A surface S atom (bonded to H and Zn; accepting an H bond from N, donating an H bond to S; level with the adsorbate-free surface's top heavy atom) beside reacted SiMe3(NMe2) (turned into C5H16NSi (with H from the slab, with no bond to the surface)) on sphalerite-type ZnS(110) with one H₂S for each top-layer Zn, one third of them dissociated into SH and H (surface coverage 0.82 nm⁻²) was studied in HSE06 ΔSCF on r2SCAN+rVV10 geometries (remark: its lab check passed, but had no case like this; the surface is metastable, as it has a lower form; other products may be lower), where its S 2p3/2 binding energy (referenced to the vacuum level of the adsorbate-free surface, calibrated to one measured line) equals 166.56 eV and its S 2p3/2 relative binding energy (substrate line set to zero) equals 0.20 eV.
A surface S atom (bonded to H and Ge, and to In of the adsorbate; 0.2 Å below the adsorbate-free surface's top heavy atom) beside the adsorbed product of the step S-H* + InMe3 → S-InMe2* + CH4 on Ge(100)-2×1 surface saturated with H–Ge–Ge–SH dimers, all oriented the same way within a row (surface coverage 0.78 nm⁻²) was studied in PBEsol ΔSCF on r2SCAN+rVV10 geometries (remark: its lab check passed, but had no case like this; the product may have lower forms), where its S 2p3/2 binding energy (referenced to the vacuum level of the adsorbate-free surface, calibrated to one measured line) equals 167.79 eV.
Within r2SCAN ΔSCF on HSE06 geometries, an added S atom (bonded to 1 Si at 2.05 Å; 0.6 Å into the amorphous SiO2 from the interface) at a Si dangling bond (backed by three Si, a model of the Pb1 centre) with added S (charge -1; at the interface) in a stack of SiO2 on Si(001) (remark: atoms' shifts narrowly missed their lab check; one small model of the interface) is found to have a S 2p3/2 BE (vs. Si VBM, calibrated to one measured peak) of 159.11 eV.